{"compound": "tetragonal CeSi2 (cerium disilicide)", "space_group": "I41/amd, No. 141", "method": "r2SCAN", "bulk modulus [GPa]": 80}
{"compound": "Sr2Cu2ZrS5", "space_group": "C2/m", "method": "r2SCAN", "bulk modulus [GPa]": 63}
{"compound": "orthorhombic BaGa2B2O7", "space_group": "Cmcm, No. 63", "method": "r2SCAN+rVV10", "bulk modulus [GPa]": 93}
{"compound": "monoclinic Ba2Zn2(PO4)2(SeO3)", "space_group": "P21/c, No. 14", "method": "r2SCAN", "bulk modulus [GPa]": 54}